DFT results

Mo2C [Pbcn], -3% uniaxial strain along [100] / GGA-PBE / mean density of states in a window of roughly ±0.4 eV centred on E_F: 0.556 states/eV per atom / strain energy E_s: 11.45 meV atom⁻¹ / applied uniaxial stress (σ > 0 for tension): -9.823 GPa